Simulation summary

According to DFT-PBEsol, B at the Σ11 [1-10] symmetric tilt grain boundary with (113) boundary plane in fcc Rh (1.19 solutes per nm² of boundary) (remark: the same calculation in r2SCAN missed its lab check) has a segregation energy from its most stable site in bulk Rh (negative if bound) (most stable site) of -0.98 eV.